DFT results

| compound | symmetry | functional | remark | result |
|---|---|---|---|---|
| Cu3CoO6 | Cmmm | r²SCAN+U | - | reflectivity (450 nm) 43 %; reflectivity (550 nm) 44 %; reflectivity (633 nm) 44 %; reflectivity (650 nm) 44 % |
| Li3AtCl2 | Imm2 | HSE06 hybrid DFT | - | calculated minimum direct band gap 4.26 eV; calculated band-gap energy (incl. SOC) 3.73 eV; calculated lowest direct energy gap with spin–orbit effects 3.73 eV |
| TlUCl6 | C2/m | r²SCAN+rVV10 | - | maximum spin moment within an atomic sphere 1.09 μB |
| tetragonal Au2 Ca1 Pt1 | P4/mmm | r2SCAN meta-GGA | - | ε2 at 3 eV excluding the intraband (Drude) term 11; ε2 at 5 eV excluding the intraband (Drude) term 5.8 |
| monoclinic K1 P2 S7 Sm1 | P2_1/c | r²SCAN shifted to the HSE06 gap | 4f levels left out | direct-transition absorption onset at α = 1 × 10⁴ cm⁻¹ 3.85 eV; calculated absorption onset relative to the band gap 0.10 eV; direct-transition absorption onset at α = 10 × 10⁴ cm⁻¹ 4.21 eV; direct optical absorption coefficient α at λ = 589 nm 0.00 per μm; limiting efficiency of a 0.5-micrometre-thick solar cell based on the direct absorption spectrum 0.2 % |
| monoclinic Bi1 La1 O3 | C2/c | r2SCAN meta-GGA | - | electron density-of-states effective mass 1.1 mₑ; CB effective density of states at room temperature 3.1e+19 cm^-3; energy separation between the two lowest conduction bands 0.54 eV; hole effective mass 5.8 mₑ; effective hole mass for density of states calculations 13 mₑ; Nv at room temperature 1.2e+21 cm^-3 |
| cubic In1 S8 Ti4 | F-43m | r2SCAN meta-GGA | - | bulk modulus K 66 GPa |
| triclinic F4 In1 Mn1 | P-1 | r²SCAN+U | - | electron density-of-states effective mass 1.4 mₑ; CB effective density of states at room temperature 4.2e+19 cm^-3; E(next same-spin CB) − E(lowest CB) 0.03 eV; hole effective mass 9.1 mₑ; effective hole mass for density of states calculations 12 mₑ; Nv at room temperature 1e+21 cm^-3 |
| tetragonal Cu1 Ga10 La2 | I4/mmm | r2SCAN meta-GGA | - | lightness (L*) 84; redness (a*) 1; b* 0.00; C* (CIELAB color) 1 |
| cubic Ba1 Mn4 Sb12 | Im-3 | r²SCAN+rVV10 | - | normalized volume derivative of the magnetic moment, (V/M)(dM/dV) 1.15; bulk modulus (K) 42.0 GPa |
| cubic Al13 Cr4 Si4 | F-43m | r2SCAN meta-GGA | - | volume per atom 15 Å^3/atom |
| monoclinic Hf2 Mn1 Na2 Te6 | C2/m | r²SCAN+rVV10 | - | Mn spin moment magnitude (with SOC) 4.45 μB |